Crystal  Method  Remark  Result
a-FeCoB (atomic ratio Fe:Co:B = 73:16:11)  DFT (r2SCAN)  a learned potential made the glass; this method failed its lab check  vibrational thermal conductivity κ<sub>vib</sub> (300 K) 0.97 W m-1 K-1
non-crystalline Hf–Ti–Y–O (20.1 at.% Hf, 9.9 at.% Ti, 4.1 at.% Y and 66 at.% O)  r2SCAN+rVV10  a learned potential made the glass; this method failed its lab check; its conductivities tend to be low  κ<sub>AF</sub>(600 K) 1.04 W m-1 K-1